Crystal  Space group  Theory  Remark  Result
InSb(100) (F-43m)/HfO<sub>2</sub>(11-1) (P2<sub>1</sub>/c) interface  -  r2SCAN+rVV10 with HSE06 band edges  -  valence band offset E<sub>v</sub>(film) − E<sub>v</sub>(substrate) 4.05 eV; conduction band offset E<sub>c</sub>(film) − E<sub>c</sub>(substrate) -1.53 eV
HfO<sub>2</sub>(100) (Pca2<sub>1</sub>)/BiVO<sub>4</sub>(010) (C2/c) interface  -  r2SCAN+rVV10 with HSE06 band edges  -  valence band offset E<sub>v</sub>(film) − E<sub>v</sub>(substrate) -0.779 eV; conduction band offset E<sub>c</sub>(film) − E<sub>c</sub>(substrate) 2.12 eV
F-43m ZnS(110) on P213 FeSi(110)  -  r2SCAN+rVV10  -  ideal work of separation 1.24 J m⁻²; shortest film–substrate distance 2.12 angstrom; interfacial dipole energy -0.399 eV
Mo(110)/SrHfO<sub>3</sub>(001) (orthorhombic perovskite type) interface  -  r2SCAN+rVV10  -  interfacial distance 1.45 angstrom
P63/mmc Mg(10-11) on Imma MgB7(010)  -  r2SCAN+rVV10 with HSE06 band edges  this method failed a lab check: a barrier's change between two metals on one substrate  electron barrier height 0.826 eV; hole barrier height 1.33 eV
R-3m PdCoO2(0001) on Fd-3m Si(100), fit 3  -  r2SCAN+rVV10 with HSE06 band edges  this method failed a lab check: a barrier's change between two metals on one substrate  electron barrier height 0.638 eV; hole barrier height 0.478 eV
Al(111) (Fm-3m)/Ho(0001) (P6<sub>3</sub>/mmc) junction, lattice match 2  -  r2SCAN+rVV10  -  ideal work of separation 2.68 J m⁻²; shortest film–substrate distance 2.85 angstrom; contact potential difference Φ(film) − Φ(substrate) 0.783 eV
NiAl(110) (Pm-3m)/Rb<sub>2</sub>Se(110) (Fm-3m) junction  -  r2SCAN+rVV10  -  shortest film–substrate distance 2.51 angstrom; interfacial dipole energy 2.44 eV
Sc<sub>2</sub>S<sub>3</sub>(111) (Fddd)/LaCuO<sub>2</sub>(11-20) (R-3m) junction  -  r2SCAN+rVV10  -  ideal work of separation 1.20 J m⁻²; shortest film–substrate distance 1.97 angstrom; interfacial dipole energy 2.13 eV
Nb(100) (Im-3m)/CaPdF<sub>6</sub>(11-20) (R-3) junction, lattice match 2  -  r2SCAN+rVV10  -  shortest film–substrate distance 2.01 angstrom; interfacial dipole energy -3.56 eV
RuAl(110)/SrO(001) (rock salt type) interface  -  r2SCAN+rVV10  -  interfacial distance 2.39 angstrom
tetragonal ZrCuGeSi  P4/nmm, no. 129  r²SCAN  -  modulus of elasticity in shear 86 GPa; Young's modulus 212 GPa
Fm-3m Au(111) on R-3m B6P(0001)  -  r2SCAN+rVV10 with HSE06 band edges  this method failed a lab check: a barrier's change between two metals on one substrate  electron barrier height 1.53 eV; hole barrier height 1.67 eV
Pd<sub>2</sub>Si(0001) (P-62m)/InGaN<sub>2</sub>(010) (Pmc2<sub>1</sub>) [wurtzite (10-10)]  -  r2SCAN+rVV10 with HSE06 band edges  this method failed a lab check: a barrier's change between two metals on one substrate  electron barrier height 0.222 eV; hole barrier height 1.37 eV
IrAs<sub>3</sub>(110) (Im-3)/TiPtSn(110) (F-43m) junction  -  r2SCAN+rVV10  -  ideal work of separation 2.64 J m⁻²; shortest film–substrate distance 2.47 angstrom; interfacial dipole energy 0.0749 eV
Sr/InAlAs<sub>2</sub>(001)  -  r2SCAN with HSE06 band edges  this method failed a lab check: a barrier's change between two contacts on one III–V crystal; this method failed a lab check: a barrier's change between two nitrides or other such compounds on Si or Ge  electron barrier height 0.142 eV; hole barrier height 1.22 eV